Computed values

| Compound | Space group | Case | experiment | Theory | Remark | Result |
|---|---|---|---|---|---|---|
| La2GeSi | Pmc2_1 | - | - | DFT (PBEsol) | - | calculated band gap 0.0 eV |
| K3P (tripotassium phosphide) | P6_3/mmc | (0001) in-plane biaxial strain of +3.6% | - | HSE06 hybrid DFT | - | calculated band gap 0.7 eV |
| YAuZn2Ga | I-4m2 | - | - | DFT (PBEsol) | - | density 8.910 g/cm³; mean distance to the nearest neighbour 2.585 Å; lattice constant a 4.110 Å; lattice constant c 10.73 Å; mean distance from the Y site to its 16 nearest neighbours 3.257 Å |
| GaAgZr4 | I422 | uniaxial [100] strain of -0.8% | - | r2SCAN meta-GGA | - | lattice constant c 5.196 Å; density 7.239 g/cm³; mean distance to the nearest neighbour 2.818 Å; shortest distance from Ag to its first shell of neighbours 2.598 Å; longest distance from Ag to its first shell of neighbours 2.937 Å; mean transverse strain 0.297 % |
| CsIrS2 | R-3m | - | - | PET-MAD-S 1.6 (machine-learned potential) | - | elastic constant C44 31.15 GPa; Poisson's ratio (Hill average) 0.271; longitudinal speed of sound in a polycrystal 4.126 km/s; transverse speed of sound in a polycrystal 2.314 km/s; elastic Debye temperature 271.7 K |
| HfZr2N | C2 | -0.5% uniaxial strain along [100] | - | DFT (PBEsol) | without LO-TO splitting | highest zone-center phonon frequency 524 cm⁻¹ |
| NbGe2 | Fddd | - | NbGe2 (P6222): formation enthalpy -0.301 eV/atom (298 K) | AM05 | doubtful: it includes the strain energy of another functional's geometry | formation energy -0.4 eV per atom |
| ZnCuPd | I4mm | - | - | AM05 | - | density of states within about 0.2 eV of the Fermi level 0.336 states/eV per atom; mean Fermi velocity 7.328 10⁵ m/s |
| SnZn2SiO6 | R3 | - | - | r2SCAN meta-GGA | - | density 6.334 g/cm³; mean distance to the nearest neighbour 1.861 Å; lattice constant a 5.060 Å; lattice constant c 13.25 Å; mean distance from the Sn site to its 6 nearest neighbours 2.067 Å |
| Cd3Pd2 | P-3m1 | - | - | HSE06 hybrid DFT | - | bulk modulus 86 GPa |
| TaSnS3Se | P3m1 | - | - | MS-PBEl | - | calculated band gap 0.0 eV |
| HfZrS4 | C2/m | -1.5% uniaxial strain along [010] | - | HSE12s | - | calculated band gap 1.6 eV |
| TlKS2 | P-6m2 | - | - | SCAN+rVV10 | - | mean electron effective mass 0.33 electron masses |
| TaO | P4/nmm | - | - | r2SCAN meta-GGA | - | density of states within about 0.2 eV of the Fermi level 0.621 states/eV per atom; mean Fermi velocity 4.078 10⁵ m/s |
| pyrochlore lutetium dititanate | Fd-3m | uniaxial [001] strain of +0.5% | - | DD-RSH-CAM | - | calculated smallest direct gap 5.508 eV |
| Al3Ta2Si | Fmmm | - | - | r2SCAN+SOC | - | density of states within about 0.2 eV of the Fermi level 0.270 states/eV per atom |